1. tetragonal Ti₂Mo₂Ru (I4/mmm, no. 139), Sc substituting for Ti (ScTi), substitution level 1/10: r2SCAN DOS within ~0.4 eV of EF 0.576 states/eV per atom
2. trigonal Sr₂Ag₂PBi (P3m1, no. 156): r2SCAN cell parameter a 4.683 angstrom, lattice parameter c 8.505 angstrom
3. infinite-layer CaCuO₂: LDA DOS within ~0.4 eV of EF 0.185 states/eV per atom
4. rhombohedral K₂Na₂HgAs₂ (112̄0) (R3̄m, no. 166), d_slab = 10.6 Å: PBEsol VBM depth below vacuum 3.22 eV
5. orthorhombic Ca₂CdAsSb (100) (Cmc2₁, no. 36), d_slab = 4.4 Å: HSE06 theoretical smallest valence-to-conduction band gap at the same k-point 0.845 eV
6. SrCuO4 (P-1), (001) surface, 18.4 Å film: r2SCAN+D3(BJ) work function φ 5.07 eV
7. rhombohedral ScPdCuNi₃ (R3m, no. 160): HSE06 (remark: doubtful: it includes the strain energy of another functional's geometry) mixing energy relative to ScPdNi₄ and ScPdCu₄ in the F4̄3m structure -2.359 meV per atom
8. Sc2Se3 (P-31c), neutral Se interstitial, 40-atom cell: OFR2 theoretical maximum bandgap in the neighbourhood of the Fermi energy 1.004 eV, theoretical energy of the lowest unoccupied state relative to the highest occupied state 1.004 eV; vs measured: undoped Sc2Se3 (Fddd): band gap 2.13 eV
9. orthorhombic TaNb₃S₈ (Immm, no. 71): r2SCAN density 4.868 g/cm³, avg. NN distance rNN 2.421 angstrom, cell parameter a 6.721 angstrom, length of lattice vector b 8.519 angstrom, lattice parameter c 8.533 angstrom, average nearest-neighbor distance around Nb (CN = 6) 2.458 angstrom
10. tetragonal ScPd₁₄Au (P4/mmm, no. 123), neutral Pd vacancy (VPd) (site 2 of 5), 32-atom host supercell, chemical potentials taken from the elemental phases: PBEsol E_form 1.14 eV
11. trigonal H₂P₂ZrO₆ (P3̄, no. 147), free-standing 2D crystal, 1-layer slab: r2SCAN electron effective mass m* 1.19 m0
12. monoclinic La₂WMoC₃ (Cm, no. 8): HSE06 DOS within ~0.2 eV of EF 0.262 states/eV per atom
13. monoclinic TlZnCl₃ (C2/m, no. 12): HSE06 cell parameter a 12.54 angstrom, length of lattice vector b 9.554 angstrom, lattice parameter c 5.054 angstrom, density 4.127 g/cm³, avg. NN distance rNN 2.457 angstrom, conventional unit-cell parameter β 91.04 degrees
14. Sr3SiO (Pnma), (001) surface, 7.0 Å film: r2SCAN surface energy 0.60 J/m²
15. orthorhombic NiBiTe (Pmn2₁, no. 31): HSE06 theoretical Eg 0.00 eV
16. InSb3SeTe5 (R3m), neutral Se-on-Sb antisite (site 3 of 3), 40-atom cell, from the pure elements: mBEEF (remark: doubtful: it includes the strain energy of another functional's geometry) E_form 1.18 eV